Q: What does RPBE on rescaled rev-vdW-DF2 geometries give for inward diffusion of O at the Si-terminated C49-TiSi2(021) surface (axes a < c < b, the most weakly bound atom of an adsorbed layer of 9.8 O atoms/nm² (8 per cell), with the others left on the surface, from its most stable site on the surface to that up to 2.37 Å deep) (remark: not checked against measurements; the real surface would probably be partly covered by its own adatoms; the layer reconstructs the surface, and other reconstructions may be lower; the highest saddle may be that of a move along the surface; not the effective barrier, as the route passes a lower minimum that would trap the atom)?
A: The E_TS − E_IS without zero-point energy is 1.11 eV.